Ta2WCo (Fm-3m) was studied in RPA@PBEsol (remark: doubtful: it includes the strain energy of another functional's geometry), where its formation energy equals -0.07 eV/atom.
Within DFT-PBEsol, CsCl-type LuHg (Pm-3m) is found to have a calculated band gap of 0.00 eV.
Within DFT-PBEsol, Hf8Rh2AgAu (I4/mmm) (-1% biaxial strain in the (110) plane) is found to have a density of states within about 0.4 eV of the Fermi level of 0.609 states/eV per atom, an energy relative to the unstrained cell of 2.583 meV/atom and a mean in-plane stress, positive in tension of -2.153 GPa.
Within DFT-PBEsol, radium oxide (P6_3/mmc) is found to have a mean electronic relative permittivity of 4.922, a long-wavelength refractive index (mean over directions) of 2.219 and a birefringence (extraordinary less ordinary index) of 0.026.